DFT results

## GeSbSe (Pnna, no. 52), at 300 K
r²SCAN+rVV10 results
lattice thermal conductivity (a): 2.5 W/(m K)
lattice thermal conductivity (b): 2.8 W/(m K)
lattice thermal conductivity (c): 0.56 W/(m K)

## ZnF2 (Pbcn), at 300 K
r2SCAN results
lattice thermal conductivity (a): 4.9 W/(m K)
lattice thermal conductivity (b): 4.8 W/(m K)
lattice thermal conductivity (c): 5.6 W/(m K)

## CdI2 (P-3m1), at 300 K
r²SCAN+rVV10 results
lattice thermal conductivity: 0.96 W/(m K)
isotopically pure lattice thermal conductivity: 0.96 W/(m K)
lattice thermal conductivity in 100 nm grains: 0.81 W/(m K)
lattice thermal diffusivity: 0.84 mm²/s
isochoric heat capacity: 1.14 MJ/(m³ K)
heat capacity weighted anharmonic linewidth percent of frequency: 6.4

## Ca<sub>3</sub>AsCl<sub>3</sub> (Pm-3m, no. 221), at 300 K
r²SCAN+rVV10 results
lattice thermal conductivity: 4.3 W/(m K)
isotopically pure lattice thermal conductivity: 4.4 W/(m K)
lattice thermal conductivity in 100 nm grains: 2.8 W/(m K)
lattice thermal diffusivity: 3.0 mm²/s
isochoric heat capacity: 1.47 MJ/(m³ K)
heat capacity weighted anharmonic linewidth percent of frequency: 2.5